DFT results

Crystal; Symmetry; Case; Functional; Remark; Change in formation energy at +2% biaxial strain in the (001) plane (charge +2, Fermi level at the valence band top) [meV]
monoclinic InGaZnO4 (IGZO); No. 10; Li–Sn defect pair (LiZn–SnGa), ordered cation distribution, stable (not metastable) configuration for each charge state; HSE; "the pair may not be bound; the supercell may bias an open shell's anisotropy; a charge isn't stable at this strain; not checked against measurements"; 139